(10-10)-oriented Hf2GaN surface (P63/mmc)
functional: r2SCAN+rVV10
surface energy γ: 1.94 J m⁻²

(11-20)-oriented LuInO3 surface (P63cm)
functional: r2SCAN
surface energy γ: 1.04 J m⁻²

(331)-oriented Ni2TiSi surface (Fm-3m), no spin
functional: r2SCAN
surface energy γ: 2.01 J m⁻²

(211)-oriented B2 TiTc surface
functional: r2SCAN
surface energy γ: 2.84 J m⁻²

(102)-oriented ScNi4P3 surface (P4/mmm), no spin
functional: r2SCAN
surface energy γ: 1.15 J m⁻²

(100)-oriented Na2Ti3O7 surface (P21/m)
functional: r2SCAN
surface energy γ: 0.49 J m⁻²

BaZnO2 (P3121), (02-21) surface
functional: r2SCAN
surface energy γ: 0.91 J m⁻²

Zr3Cu2O (P4132), (100) surface
functional: r2SCAN+rVV10
surface energy γ: 1.91 J m⁻²

(11-21)-oriented LaGaBi2 surface (P6/mmm)
functional: r2SCAN
surface energy γ: 0.70 J m⁻²

(10-11)-oriented Sc2Fe3Al surface (R-3m)
functional: r2SCAN
surface energy γ: 2.00 J m⁻²

Sr2Pd3Bi5 (Ibam), (110) surface
functional: r2SCAN+rVV10
surface energy γ: 0.61 J m⁻²

(31-1)-oriented Mg2Ge3O8 surface (C2/m)
functional: r2SCAN
surface energy γ: 1.06 J m⁻²

(112)-oriented TiTa2Mo surface (Immm)
functional: r2SCAN
surface energy γ: 2.50 J m⁻²

(001)-oriented Ca4Cu3Mn2O4S4 surface (Ibam)
functional: r2SCAN
surface energy γ: 0.72 J m⁻²

(114)-oriented BeZnGe2As4 surface (I-4)
functional: r2SCAN
remark: may be polar
surface energy γ: 0.90 J m⁻²

(011)-oriented ordered Hf0.125Zr0.875 surface (Immm)
functional: r2SCAN
surface energy γ: 1.98 J m⁻²